Calculated properties

rubidium silver oxide (RbAgO₂) (No. 63)
functional: LDA
remark: doubtful: it includes the strain energy of another functional's geometry
heat of formation: -0.81 eV atom⁻¹

lithium calcium uranium fluoride (LiCaUF₈) (No. 82)
functional: N12
largest atomic spin magnetic moment: 1.015 μ_B

Ga4 In2 P3 Sb3 (No. 156)
functional: r2SCAN
a: 4.199 Å
lattice parameter c: 20.71 Å

Cs2BiF6 (P-3m1), neutral F vacancy, 27-atom cell
functional: r2SCAN
mean outward relaxation of the nearest neighbours around the defect: -0.253 Å
largest displacement magnitude among host-lattice atoms: 0.471 Å

strontium calcium zinc arsenide (SrCaZnAs₂) (No. 36), (010) surface, film thickness 8.2 Å
functional: HSE06
calculated VBM–CBM gap: 0.96 eV

Y6GaSb2 (P-62m)
functional: PET-OMat-S (machine-learned potential)
heat of formation: -0.71 eV atom⁻¹

Ga6 N5 P1 (No. 146)
functional: r2SCAN
electron band mass: 0.16 m_0

ordered Sc₀.₂₅In₀.₅Al₀.₂₅N (No. 160), (112̄0) surface, film thickness 6.3 Å
functional: WC
remark: doubtful: it includes the strain energy of another functional's geometry
surface energy per unit area: 2.03 J/m2